Compound & Symmetry & Theory & Result \\
\hline
Zn2Co2La & C2/m & r2SCAN & electrons per atom (filled shells, La 5d) 2.6; band centre from the Fermi level (filled shells, La 5d) -2.41 eV; electrons per atom (filled shells, La 4f) 0.2; band centre from the Fermi level (filled shells, La 4f) -1.64 eV; electrons per atom (filled shells, Co 3d) 7.9; band centre from the Fermi level (filled shells, Co 3d) -2.23 eV \\
BaZn3P3 & Pm-3n & r2SCAN & formation energy -0.63 eV/atom \\